{"formula": "Au5InSb", "sg": "P4/mmm", "case": "on the lattice of Pd5InSb", "xc": "BEEF-vdW", "density of states within about 0.2 eV of the Fermi energy [states/eV per atom]": 0.288}
{"formula": "CaCdGe", "sg": "P4/nmm", "xc": "DFT-r2SCAN", "density of states within about 0.4 eV of the Fermi energy [states/eV per atom]": 0.179}
{"formula": "ScPO4", "sg": "Cmmm", "xc": "GW (G0W0@r2SCAN)", "theoretical lowest direct band-gap energy E_dir [eV]": 3.555}
{"formula": "PdNiSn4", "sg": "P4/mmm", "case": "at 2 GPa", "xc": "DFT-r2SCAN", "density of states within about 0.2 eV of the Fermi energy [states/eV per atom]": 0.394}